Calculated properties

Q: What does r2SCAN+SOC + Boltzmann transport give for NbPd2 (space group Immm) (remark: the same calculation in r2SCAN missed its lab check)?
A: The a-axis electron mean free path at 295 K, ρλ/ρph is 6.03 nm, the electron mean free path λ along b at 295 K, from the ρλ product and the phonon-limited resistivity is 7.52 nm, the phonon-limited electron mean free path at 295 K along the c axis, calculated as ρλ divided by the phonon-limited resistivity is 7.39 nm, the λe along a (current-weighted, T = 295 K) is 7.51 nm, the electron mean free path along [010], weighted by contribution to the current, at 295 K is 7.98 nm and the electron mean free path along [001], weighted by contribution to the current, at 295 K is 8.44 nm.

Task: estimate the RPBE + Boltzmann transport result for 4H hexagonal Ag.
Answer: a-axis electron mean free path at 295 K, ρλ/ρph 37.5 nm, phonon-limited electron mean free path at 295 K along the c axis, calculated as ρλ divided by the phonon-limited resistivity 39.9 nm, λe along a (current-weighted, T = 295 K) 38.8 nm and electron mean free path along [001], weighted by contribution to the current, at 295 K 40.6 nm

Task: estimate the PBEsol + Boltzmann transport result for o-ScRuSi (remark: the same calculation in r2SCAN missed its lab check; the mean free path is too short for Boltzmann transport to be reliable).
Answer: a-axis electron mean free path at 295 K, ρλ/ρph 1.95 nm, electron mean free path λ along b at 295 K, from the ρλ product and the phonon-limited resistivity 2.25 nm, phonon-limited electron mean free path at 295 K along the c axis, calculated as ρλ divided by the phonon-limited resistivity 1.96 nm, λe along a (current-weighted, T = 295 K) 2.19 nm, electron mean free path along [010], weighted by contribution to the current, at 295 K 2.48 nm and electron mean free path along [001], weighted by contribution to the current, at 295 K 2.16 nm

Q: What does r2SCAN + Boltzmann transport give for Ti2AlN MAX phase (remark: this method missed its lab check)?
A: The a-axis electron mean free path at 295 K, ρλ/ρph is 8.59 nm, the phonon-limited electron mean free path at 295 K along the c axis, calculated as ρλ divided by the phonon-limited resistivity is 6.03 nm, the λe along a (current-weighted, T = 295 K) is 9.27 nm and the electron mean free path along [001], weighted by contribution to the current, at 295 K is 6.75 nm.

Task: estimate the r2SCAN + Boltzmann transport result for beta-MgPd3 (remark: this method missed its lab check).
Answer: λ_mfp at 295 K, from ρλ/ρe-ph 9.90 nm and current-weighted average mean free path of electrons at 295 K 14.5 nm

Task: estimate the PBEsol + Boltzmann transport result for Al5Mo (space group #167) (remark: the same calculation in r2SCAN missed its lab check).
Answer: a-axis electron mean free path at 295 K, ρλ/ρph 11.1 nm, phonon-limited electron mean free path at 295 K along the c axis, calculated as ρλ divided by the phonon-limited resistivity 9.81 nm, λe along a (current-weighted, T = 295 K) 12.1 nm and electron mean free path along [001], weighted by contribution to the current, at 295 K 11.5 nm

Task: estimate the r2SCAN + Boltzmann transport result for LiIrIn2 (space group #225) (remark: this method missed its lab check).
Answer: λ_mfp at 295 K, from ρλ/ρe-ph 10.9 nm and current-weighted average mean free path of electrons at 295 K 11.9 nm

Q: What does RPBE + Boltzmann transport give for Cu (space group #225)?
A: The λ_mfp at 295 K, from ρλ/ρe-ph is 37.0 nm and the current-weighted average mean free path of electrons at 295 K is 38.1 nm.